DFT results

alpha-silicon nitride, platinum interstitial (Pt_i); r2SCAN with HSE06 band edges (remark: a lower state may be missing; a charge may not be stable; a further charge may be stable; the carriers may be the host's own); lower end of the stable charge-state range -4 e
alpha-aluminum oxide (R-3c), rhodium atom occupying an aluminum lattice site (Rh_Al); r2SCAN with HSE06 band edges (remark: a further charge may be stable); lower end of the stable charge-state range -4 e
HfZrO4 (P21), W on Zr's site, an ordered alloy; HSE06 (remark: a charge may not be stable; the carriers may be the host's own; a further charge may be stable); lower end of the stable charge-state range -4 e
2H-MoS2 (P63/mmc), interstitial Al; HSE06 (remark: a further charge may be stable; a lower state may be missing; this method missed its lab check); lower end of the stable charge-state range 0.00 e
h-boron nitride (P6_3/mmc), antimony atom occupying a boron lattice site (Sb_B); r2SCAN+rVV10 with HSE06 band edges; lower end of the stable charge-state range -2 e
alpha-quartz silicon dioxide, niobium atom occupying a silicon lattice site (Nb_Si); HSE06 (remark: the carriers may be the host's own; a further charge may be stable; this method missed its lab check); lower end of the stable charge-state range -2 e
rutile magnesium fluoride (P4_2/mnm), arsenic interstitial (As_i); HSE06 (remark: a lower state may be missing; this method missed its lab check); lower end of the stable charge-state range -3 e
alpha-GeTe (R3m), B on Ge's site; DD-RSH-CAM (remark: a charge may not be stable; this method missed its lab check); lower end of the stable charge-state range -1 e
cubic calcium fluoride (CaF2) (Fm-3m), boron atom occupying a calcium lattice site (B_Ca); HSE06 (remark: a charge may not be stable; a further charge may be stable; this method missed its lab check); lower end of the stable charge-state range -3 e
orthorhombic GeAsSe (Pnna), silicon interstitial (Si_i); HSE06 (remark: a further charge may be stable; a lower state may be missing; the guest may have taken a host atom's site; this method missed its lab check); lower end of the stable charge-state range 0.00 e
monoclinic gallium(III) oxide, boron atom occupying a gallium lattice site (B_Ga), 4i site, CN = 4 (O), mean d = 1.85 Å; DD-RSH-CAM; lower end of the stable charge-state range 0.00 e
3C-SiC (F-43m), W on C's site; r2SCAN with HSE06 band edges (remark: a further charge may be stable); lower end of the stable charge-state range 0.00 e
ferroelectric orthorhombic hafnia, chromium interstitial (Cr_i); HSE06 (remark: a lower state may be missing; a further charge may be stable; this method missed its lab check); lower end of the stable charge-state range 0.00 e
sinoite (disilicon dinitride oxide), sulfur atom occupying an oxygen lattice site (S_O); DD-RSH-CAM; lower end of the stable charge-state range -2 e
FeSi-type ruthenium monosilicide (P2_13), sulfur atom occupying a silicon lattice site (S_Si); DD-RSH-CAM (remark: a further charge may be stable; this method missed its lab check); lower end of the stable charge-state range 0.00 e
monoclinic tungsten(VI) oxide (WO3) (P2_1/c), fluorine interstitial (F_i); HSE06 (remark: a lower state may be missing; this method missed its lab check); lower end of the stable charge-state range -1 e
rhombohedral bismuth(III) telluride, carbon interstitial (C_i); HSE06 (remark: a lower state may be missing; this method missed its lab check); lower end of the stable charge-state range -2 e
rhombohedral indium gallium zinc oxide (ZnInGaO4) (R3m), iridium atom occupying a gallium lattice site (Ir_Ga); HSE06 (remark: a charge may not be stable); lower end of the stable charge-state range -1 e
diamond cubic silicon, cadmium substitutional (Cd_Si); r2SCAN with HSE06 band edges (remark: a charge may not be stable; a further charge may be stable); lower end of the stable charge-state range -2 e
ZB indium(III) arsenide, molybdenum interstitial (Mo_i); HSE06 (remark: a lower state may be missing; a further charge may be stable; this method missed its lab check); lower end of the stable charge-state range 0.00 e
fluorite cerium dioxide, copper interstitial (Cu_i); DD-RSH-CAM (remark: a lower state may be missing; a further charge may be stable; this method missed its lab check); lower end of the stable charge-state range 0.00 e
ferroelectric LiTaO3 (R3c), interstitial F; DD-RSH-CAM (remark: a lower state may be missing; a further charge may be stable; this method missed its lab check); lower end of the stable charge-state range -1 e
wurtzite BeO (P63mc), Y on Be's site; r2SCAN with HSE06 band edges (remark: this method missed its lab check); lower end of the stable charge-state range -3 e
monoclinic scandium aluminum nitride (ScAl7N8) (Cm), ruthenium atom occupying an aluminum lattice site (Ru_Al), atomically ordered alloy, substitution at the 2a Wyckoff site, 4 neighbouring N atoms, average site–N distance 1.91 Å; r2SCAN with HSE06 band edges (remark: a charge may not be stable); lower end of the stable charge-state range -3 e